Calculated properties

When orthorhombic GaPt2YCa (space group Imm2, no. 44) is calculated with GGA-PBEsol, the bulk modulus is 106 GPa.

When RuCo2NiIrAl5 (space group Amm2) is calculated with MACE-MPA-0 (machine-learned potential), the bulk modulus is 200 GPa.